DFT results

| formula | space group | method | calculated Eg [eV] |
|---|---|---|---|
| Si5GeSb8 | No. 9 | DFT-LDA | 0.0 |